Calculated properties

Task: estimate the LAK on r2SCAN geometries result for an In atom (bonded to 5 O at 2.09 to 2.29 Å) in low-density a-InGaZnO4 (ρ = 4.75 g/cm³) (non-defective cell, melt-quench realization 8) (remark: such values missed their lab check, which had only other elements; a learned potential made the glass).
Answer: quadrupole coupling C_Q of ¹¹⁵In 274 MHz

Q: What does r²SCAN give for the O_{i}–O_{i} complex in α-quartz silica (charge +1, C1 but nearly C2 symmetry, local vibrational mode: the only one, mainly a stretch of O-O) (remark: its lab check passed, but had no case like this)?
A: The harmonic wavenumber is 1708 cm-1 and the harmonic wavenumber (¹⁸O in place of ¹⁶O at both of the defect's O) is 1611 cm-1.